DFT results

With PBEsol, we obtain for A15 V₃Au a softest optical mode frequency at q = 0 (negative if unstable) of 86.31 cm⁻¹.
Calculations on B2 LuAu (Pm3̄m) with r2SCAN yield a room-temperature resistivity of 18 μΩ·cm.
Calculations on gamma-CuTi-type TiAg (+3% biaxial strain in the (001) plane, other dimensions held) with EAM (force field) yield a strain energy per atom of 17.55 meV/atom and an avg. in-plane stress (+ = tension) of 4.796 GPa.
With LDA, we obtain for NbRuSi (F-43m) an incompressibility of 207 GPa.